bare W(110), F atom (bonded to C, and to W of the surface; one of 3 alike) of intact adsorbed hexafluorobutadiene, coverage 0.88 per nm² | RPBE ΔSCF on r²SCAN+rVV10 geometries (remark: its lab check passed, but had no case like this; at best metastable, as a reacted form is lower) | F 1s core-level binding energy (CLBE, Fermi-level reference, aligned to one measured peak) 685.46 eV
wurtzite ZnO (space group P63mc), N on O's site next to a vacancy of Zn, net spin 1 μB at charge +2 and 2 μB at charge +1 | r2SCAN meta-GGA (remark: one charge is never the lowest (negative U); the same atoms are lower as another defect; it has rearranged away from the named sites) | mass-weighted displacement ΔQ between charge states +2 and +1 12.76 amu^½ Å | largest atomic displacement between the +2 and +1 charge states 1.77 Å
amorphous oxide of Ga and Zn in the atomic ratio 2:1, Zn atom (bonded to 5 O; to 4 O without the defect; 3.84 Å from the defect) at an O vacancy holding one H (charge +1; as H on metal; the missing O was bonded to 3 Ga; nearest metals Ga at 1.8 Å, Ga at 1.9 Å, Ga at 2.8 Å, Ga at 3.5 Å and Ga at 3.7 Å) | r2SCAN meta-GGA (remark: not checked against measurements; a learned potential made the glass; includes a lasting rearrangement of the glass; without the cell's charged background, about 0.2 eV higher per unit of positive charge; with the core hole its sign may differ) | Zn 1s BE shift (initial state only) vs. mean Zn BE of the defect-free film -0.27 eV | Zn 1s binding energy shift in the initial-state approximation, relative to the same atom without the defect -0.03 eV
monoclinic HfO2 (space group P21/c), Sc-for-Hf substitution complexed with a H interstitial, charge -1, spin 1/2, about C1 symmetry, nucleus: O with 4 Hf at 2.11 to 2.28 Å, 2.19 Å from the atom with the most spin | r²SCAN on HSE06 geometries (remark: this charge is never the stable one; in a test radical the isotropic part was over 25% off the all-electron value) | ¹⁷O Fermi contact term -14.7 MHz | axial component of the ¹⁷O hyperfine tensor, (A∥ − A_iso)/2 -7.61 MHz
Ba-doped orthorhombic Pbcn Hf0.75Zr0.25O2 with 3.12% of cation sites doped and charge-compensating O vacancies on 1.56% of O sites, zero pressure, one Hf23Zr8BaO63 SQS | HSE06 on r²SCAN+rVV10 geometries (remark: not checked against measurements) | highest occupied level relative to that of the polar Pca2_1 phase, aligned at the anions -0.25 eV | CBM position referenced to the CBM of the polar Pca21 phase, using anion alignment -0.06 eV
amorphous oxide of In and Ga in the atomic ratio 2:1, O atom (bonded to 3 In and 1 Ga; 3.75 Å from the defect) at an O vacancy holding one H (charge -1; as H on metal; the missing O was bonded to 3 In and 1 Ga; nearest metals In at 1.9 Å, Ga at 2.1 Å, In at 2.1 Å, In at 2.6 Å and In at 3.3 Å) | LAK on r²SCAN geometries (remark: such values missed their lab check; a learned potential made the glass; the structure isn't a minimum in HSE06; it may ionize in a larger cell; metals trap two of the electrons, and in HSE06 such forms are almost never as stable as charge +1) | electric quadrupole coupling constant C_Q of the O-17 nucleus 2.22 MHz
amorphous In-Ga-Zn oxide (In:Ga:Zn = 10:1:1), O atom (bonded to 3 In; 3.70 Å from the defect) at an O vacancy holding one H (charge +1; as H on metal; the missing O was bonded to 4 In; nearest metals In at 2.0 Å, In at 2.5 Å, In at 2.6 Å, In at 3.4 Å and In at 4.2 Å) | HSE06 on r²SCAN geometries (remark: such values missed their lab check; a learned potential made the glass) | electric quadrupole coupling constant C_Q of the O-17 nucleus 3.54 MHz
gas-phase dissociative electron attachment e⁻ + NbF4(NEtMe) → NbF4 + NEtMe⁻ | PBE0-D3(BJ)//ωB97X-D3(BJ) (remark: not checked against measurements) | thermodynamic threshold energy at 0 K 2.48 eV
rutile GeO2 (space group P42/mnm), Al-for-Ge substitution, defect charge of -1 | r²SCAN + T-matrix (remark: not checked against measurements; the defect's scattering is probably a little low; a charged defect's resonance can depend on the cell's size) | minimum resonant phonon-scattering frequency, sharp or broad, from the phase shifts δ(ω) 6.5 THz
cubic Mo (space group Im-3m), substitutional Si-Cl pair (both on Mo sites), cell with 108 lattice sites, actual separation 3.25 Å, nominal site separation 3.15 Å, 2 mutual host neighbours | RPBE on rescaled r²SCAN geometries (remark: the same calculation in r2SCAN missed its lab check on indium's pairs in Cu and Ag; may not be converged with the k-mesh) | pair binding energy (positive when binding is favorable) 0.038 eV
low-cristobalite SiO2(101) (single-silanol coverage: 4.9 nm⁻²), band of the Si-O stretch of OH bonded to Si (mixed with the bend of OH bonded to Si; motion of the slab's own bonds; the higher in wavenumber of 2 such; 2 modes per cell) at the reacting site after the step O-SiMe3* + AlMe2(OiPr) → O-AlMe(OiPr)* + SiMe4 (earlier: SiMe3(NMe2) binds at O-H and loses NMe2 as HNMe2), 1.6 nm² surface cell | r²SCAN+rVV10 (remark: such values missed their lab check in r2SCAN+rVV10; the product may have lower forms) | intensity-weighted band centre (harmonic) 990 cm-1 | harmonic wavenumber with deuterium substituted for hydrogen 874 cm-1
h-BN, missing B atom, spin state with total moment 1 μB for defect charge -2 and 0 μB for defect charge -3, metastable form of the defect at charge -3 | HSE06 hybrid DFT (remark: an unsure charge correction; such values missed their lab check) | reorganization energy in charge state -2, from the optimized geometry of charge state -3 0.65 eV | electron–phonon coupling strength (Huang–Rhys factor) in charge state -2, from the geometry of charge state -3 17 | energy of the effective phonon mode at charge -2, 1D configuration coordinate for the -2/-3 transition 32 meV | reorganization energy in charge state -3, from the optimized geometry of charge state -2 0.54 eV | electron–phonon coupling strength (Huang–Rhys factor) in charge state -3, from the geometry of charge state -2 15 | energy of the effective phonon mode at charge -3, 1D configuration coordinate for the -2/-3 transition 29 meV